DFT results

[r2SCAN+SOC] monoclinic AlGa₄P₃As₂ (No. 8), antimony-on-arsenic substitution (next to 4 Ga), 1 in 6: theoretical largest eigenvalue gap in the neighborhood of the Fermi level = 1.598 eV, theoretical occupied-unoccupied gap = 1.598 eV
[HISS] orthorhombic BeMg₇C₁₆ (No. 71), far pair: theoretical largest eigenvalue gap in the neighborhood of the Fermi level = 4.116 eV, theoretical occupied-unoccupied gap = 4.116 eV
[r2SCAN] ZnO (R3m), neutral Zn vacancy (site 2 of 3), 24-atom cell: theoretical largest eigenvalue gap in the neighborhood of the Fermi level = 1.320 eV, theoretical occupied-unoccupied gap = 0.000 eV [experiment: undoped ZnO (phase not stated): band gap 3.35 eV (bulk literature value)]
[r2SCAN+rVV10] CoMn₂O₆, neutral oxygen monovacancy (next to 1 Co and 2 Mn) in a sheet, 27-atom cell (remark: not the ground state; doubtful): theoretical largest eigenvalue gap in the neighborhood of the Fermi level = 0.397 eV
[B1WC] tetragonal Mn₂Sr₂OSe₂F₂ (No. 139): theoretical largest eigenvalue gap in the neighborhood of the Fermi level = 2.393 eV, theoretical occupied-unoccupied gap = 2.393 eV, largest single-site spin moment (m_max) = 4.390 Bohr magnetons
[HSE06] monoclinic GaIn₇P₇As (No. 6): theoretical largest eigenvalue gap in the neighborhood of the Fermi level = 1.268 eV, theoretical occupied-unoccupied gap = 1.268 eV
[HSE12s] monoclinic RuMgLi₂O₄ (No. 10), neutral ruthenium monovacancy, 32-atom cell: theoretical largest eigenvalue gap in the neighborhood of the Fermi level = 0.956 eV, theoretical occupied-unoccupied gap = 0.175 eV, net spin magnetisation per cell = 8 Bohr magnetons, largest single-site spin moment (m_max) = 1.991 Bohr magnetons
[r2SCAN+D3(BJ)] trigonal ordered Ga₀.₇₅Al₀.₂₅Se (No. 156): theoretical largest eigenvalue gap in the neighborhood of the Fermi level = 1.322 eV, theoretical occupied-unoccupied gap = 1.322 eV